At the r2SCAN+rVV10 level, a suspended 6-cation-layer-thick membrane cut parallel to the (101) plane of polar orthorhombic HfO2 (Pmn2_1) (indexed on a 3.4 × 5.1 × 3.8 Å cell, with 1 × (OH⁻ added on the positive face and H⁺ added on the negative face) per 26 Å² cell, faces named by its polarization as cut) (remark: not checked against measurements; the film left that phase as it relaxed, and what it became depends on the search) shows a mean bond length of O bound to 2 cations (at the polarization's negative face) of 2.00 Å, a mean Bader charge of O bound to 2 cations (at the polarization's negative face) of -1.25 e, a mean bond length of O bound to 3 cations (at the polarization's negative face) of 2.16 Å, a mean Bader charge of O bound to 3 cations (at the polarization's negative face) of -1.36 e, a mean bond length of O bound to 4 cations (at the polarization's negative face) of 2.16 Å and a mean Bader charge of O bound to 4 cations (at the polarization's negative face) of -1.29 e.
According to r2SCAN+rVV10, a free-standing Hf0.5Zr0.5O2 slab (parent phase: monoclinic P21/c, orientation: (011), cation layers: 3) (Hf and Zr in alternate planes, bare) (remark: not checked against measurements) has a mean bond length of O bound to 2 cations (at the face with the higher vacuum level) of 1.99 Å, a mean Bader charge of O bound to 2 cations (at the face with the higher vacuum level) of -1.24 e, a mean bond length of O bound to 3 cations (at the face with the higher vacuum level) of 2.12 Å and a mean Bader charge of O bound to 3 cations (at the face with the higher vacuum level) of -1.32 e.
According to r2SCAN+rVV10, a vacuum-separated ZrO2 (111) slab containing 4 cation planes and constructed from the non-centrosymmetric orthorhombic structure (space group Pca2_1) (polar axis c, bare) (remark: not checked against measurements) has a mean bond length of O bound to 2 cations (at the polarization's negative face) of 2.00 Å, a mean Bader charge of O bound to 2 cations (at the polarization's negative face) of -1.25 e, a mean bond length of O bound to 3 cations (at the polarization's negative face) of 2.15 Å, a mean Bader charge of O bound to 3 cations (at the polarization's negative face) of -1.34 e, a mean bond length of O bound to 4 cations (at the polarization's negative face) of 2.21 Å and a mean Bader charge of O bound to 4 cations (at the polarization's negative face) of -1.34 e.